{"compound": "trigonal Mg3Cd3Se5Te", "space_group": "P3m1, No. 156", "system": "uniaxial strain ε = -1.6% along [0001]", "method": "hybrid DFT (HSE06)", "computed VBM–CBM gap [eV]": 1.44}
{"compound": "monoclinic In3GaSb4", "space_group": "Pm, No. 6", "method": "PET-MAD-S 1.6+D3(BJ) (machine-learned potential)", "mean atomic volume [Å3/atom]": 32.9}
{"compound": "hexagonal V2CPb", "space_group": "P63/mmc, No. 194", "system": "in the unit cell of V2CSn", "method": "hybrid DFT (HSE06)", "mean density of states in a window of roughly ±0.2 eV centred on EF [states/eV per atom]": 0.342}
{"compound": "monoclinic K4Pd2S5O", "space_group": "Cm, No. 8", "method": "DFT-PBEsol", "mean atomic volume [Å3/atom]": 21.2}
{"compound": "Al2AsSb", "space_group": "C222", "method": "PET-OMat-S (machine-learned potential)", "lowest optical phonon frequency at Γ (imaginary shown as negative) [1/cm]": 70.76, "directionally averaged lattice thermal conductivity κL at 300 K [W/(m·K)]": 28.18, "orientation-averaged phonon thermal conductivity at 300 K for isotopically pure material [W/(m·K)]": 28.60}
{"compound": "rhombohedral ZrTiNSe", "space_group": "R3m, No. 160", "method": "hybrid DFT (HSE06)", "computed VBM–CBM gap [eV]": 0.00}
{"compound": "Cd2SeTe", "space_group": "R3m", "system": "-2% uniaxial strain along [0001]", "method": "hybrid DFT (HSE06)", "computed smallest direct gap [eV]": 1.104}
{"compound": "tetragonal YRhSi", "space_group": "P4/nmm, No. 129", "method": "DFT-PBEsol", "formation energy from the elements [eV atom⁻¹]": -1.06}
{"compound": "monoclinic La3Bi6SbAs2", "space_group": "C2/m, No. 12", "system": "-0.5% isotropic strain within the (010) plane", "method": "optB88-vdW", "mean density of states in a window of roughly ±0.4 eV centred on EF [states/eV per atom]": 0.580}
{"compound": "monoclinic AgTlO2", "space_group": "C2/m, No. 12", "method": "DFT-PBEsol", "mean atomic volume [Å3/atom]": 16.1}
{"compound": "cubic ZrIr2Zn", "space_group": "Fm-3m, No. 225", "method": "DFT-PBEsol", "mean atomic volume [Å3/atom]": 15.4}
{"compound": "MgSc2CAs", "space_group": "P4/mmm", "method": "DFT (r2SCAN)", "computed VBM–CBM gap [eV]": 0.00}
{"compound": "trigonal InAl5P3Bi3", "space_group": "P3m1, No. 156", "method": "PET-MAD-S 1.6 (machine-learned potential)", "lowest optical phonon frequency at Γ (imaginary shown as negative) [1/cm]": 24.49}
{"compound": "hexagonal La2Ni2SiAs", "space_group": "P-6m2, No. 187", "method": "hybrid DFT (HSE06)", "mean density of states in a window of roughly ±0.2 eV centred on EF [states/eV per atom]": 0.324}
{"compound": "rhombohedral AgCuF6", "space_group": "R-3, No. 148", "system": "(11-20) in-plane biaxial strain of +2.4%, no out-of-plane cell relaxation", "method": "r2SCAN+D4", "net magnetic moment μ [μB/atom]": 0.00}
{"compound": "monoclinic SrCd5O6", "space_group": "C2/m, No. 12", "method": "r2SCAN+rVV10", "remark": "doubtful", "reciprocal of the direction-averaged inverse hole effective mass [mₑ]": 0.944}